Q: What does HSE06 hybrid DFT give for La<sub>2</sub>Zn<sub>4</sub>Ga<sub>3</sub>Sn (P-4m2)?
A: The electronic density of states near the Fermi level (within about 0.4 eV) is 0.227 states/eV per atom.